DFT results

Compound  Theory  Remark  Insulator density [g/cm³]  Insulator's optical permittivity
4H-SiC–a-ErScO3 interface  DFT-r2SCAN  a learned potential made the glass  6.27  3.90
amorphous Al0.5Ti0.5O1.07N0.46 on GaN  DFT-r2SCAN  a learned potential made the glass  3.31  4.62
amorphous NbTaO5 on 4H-SiC  DFT-r2SCAN  a learned potential made the glass  5.04  3.92
GaN–a-Ga0.7Ta0.3O1.8 interface  DFT-r2SCAN  a learned potential made the glass  5.69  3.42
4H-SiC–a-Nb2Sr2O7 interface  DFT-r2SCAN  a learned potential made the glass  4.22  3.34
amorphous Hf0.8Ba0.2O1.8 on GaN  DFT-r2SCAN  a learned potential made the glass  7.85  3.74
amorphous Ti0.9Ga0.1O1.95 on GaN  DFT-r2SCAN  a learned potential made the glass  3.49  4.62
GaN–a-Al0.7In0.3O1.5 interface  DFT-r2SCAN  a learned potential made the glass  4.17  3.09
4H-SiC–a-AlLaO3 interface  DFT-r2SCAN  a learned potential made the glass  4.78  3.42
4H-SiC–a-Si0.7Sn0.3O2 interface  DFT-r2SCAN  a learned potential made the glass  3.02  2.38
amorphous Hf0.6Ba0.4O1.6 on 4H-SiC  DFT-r2SCAN  a learned potential made the glass  6.88  3.47
amorphous Ta0.8La0.2O2.3 on 4H-SiC  DFT-r2SCAN  a learned potential made the glass  6.93  4.00